1. polar orthorhombic (Pca21) Hf0.5Zr0.5O2 with La on 6.25% of the cation sites and compensating vacancies on 1.56% of the O sites, (001) film at -1% biaxial strain, one quasi-random Hf15Zr15La2O63 cell: r2SCAN (remark: not checked against measurements) mean static dielectric constant at fixed strain 23.8, static dielectric constant normal to the film at fixed strain 26.1, average high-frequency dielectric constant ε∞ 4.84, εaa(0) at fixed strain, a being the long axis 20.9, static dielectric constant along b at fixed strain 24.4, static dielectric constant along the polar c axis at fixed strain 26.1
2. isolated neutral P–Br atom pair, lowest-energy state found, zero impact parameter, as a function of c.m. collision energy: scalar-relativistic Hartree-Fock (remark: not checked against measurements) minimum interatomic separation R_min in a collision at 1000 eV 0.513 Å, minimum interatomic separation R_min in a collision at 3000 eV 0.336 Å
3. cubic GaN (100) slab model (rock salt, Fm-3m, 12 cation layers, no substrate), bare surfaces: r2SCAN+rVV10 (remark: this method missed its lab check) cation layer 1–2 spacing change vs. bulk (layer 1 at surface, avg. of both sides) -2.6 %, cation layer 2–3 spacing change vs. bulk (layer 1 at surface, avg. of both sides) 0.4 %, cation layer 3–4 spacing change vs. bulk (layer 1 at surface, avg. of both sides) -0.2 %, cation layer 4–5 spacing change vs. bulk (layer 1 at surface, avg. of both sides) -0.1 %, cation layer 5–6 spacing change vs. bulk (layer 1 at surface, avg. of both sides) -0.1 %, cation layer 6–7 spacing change vs. bulk (layer 1 at surface, avg. of both sides) -0.1 %
4. Mg(H2O)6²⁺ (aq), singlet with an octahedral ligand arrangement: B3LYP-D4/C-PCM with no outer waters highest ν_harm 3839 cm^-1
5. Nb (Im-3m, #229), freestanding 0.7 nm thick membrane with (110) surface orientation, made, 3 ML, T = 300 K, I ∥ [1-1-1]: RPBE on rescaled r2SCAN geometries (remark: not checked against measurements) Sharvin conductance per unit width 12.9 G₀/nm, ballistic electrical conductance divided by cross-section area 1.42 ×10¹⁵ S/m², specific ballistic conductance (G/A) divided by its bulk value 0.771, (σ/τ)/(σ/τ)_bulk at equal constant τ 0.731
6. amorphous 2:1:2 indium-gallium-zinc oxide, In atom (bonded to 5 O; 3.82 Å from the defect) at interstitial H (charge -1; as H on metal; nearest metals Zn at 1.8 Å, In at 1.9 Å, Zn at 2.4 Å, In at 3.3 Å and Zn at 3.4 Å): LAK on r2SCAN geometries (remark: such values missed their lab check, which had only other elements; a learned potential made the glass; usually not the lowest form at this charge) ¹¹⁵In nuclear quadrupole coupling constant (C_Q) 188 MHz
7. α-Al2O3 (R-3c, #167), In atom occupying an Al lattice site (In_Al), charge +1, spin 1/2, about C1 symmetry, nucleus: Al with 6 O at 1.85 to 1.97 Å, 3.23 Å from the atom with the most spin: PBEsol on HSE06 geometries (remark: the isotropic part lacks core polarization) a_iso(²⁷Al) -5.13 MHz, ²⁷Al anisotropic hyperfine constant b (A∥ = a + 2b) 0.45 MHz
8. amorphous 5:1:6 indium-gallium-zinc oxide, O atom (bonded to 1 In and 3 Zn at 1.92 to 2.18 Å), defect-free, melt-quenched sample 2: HSE06 on r2SCAN geometries (remark: such values missed their lab check; a learned potential made the glass) electric quadrupole coupling constant C_Q of the O-17 nucleus -2.48 MHz